crystal & space group & functional & magnetization M [μB/atom] \\
\hline
KMn$_{2}$ScS$_{4}$ & P-3m1 & r2SCAN & 0.00 \\
W$_{2}$RuB$_{2}$ & Immm & r2SCAN & 0.00 \\
rock-salt MgSe & Fm-3m & r2SCAN & 0.00 \\
BaMn$_{2}$S$_{3}$ & Cmcm & PBE & 0.00 \\
KAl(CO$_{3}$)$_{2}$ & R-3 & PBE & 0.00 \\
LuYFe$_{3}$Co & P6$_{3}$mc & r2SCAN & 1.19 \\
ScNiGeSi & Cmcm & r2SCAN & 0.00 \\
BiHgO$_{2}$I & P4mm & r2SCAN+rVV10 & 0.00 \\
EuNiIn$_{2}$ & Cmcm & r2SCAN & 1.77 \\
Y2BiO4Cl & P4/mmm & HSE06+D3 & 0.00 \\
WCl$_{3}$ & R-3c & r2SCAN+U+rVV10 & 0.00 \\
K$_{2}$AgAsSe$_{4}$ & I-42m & r2SCAN+rVV10 & 0.00 \\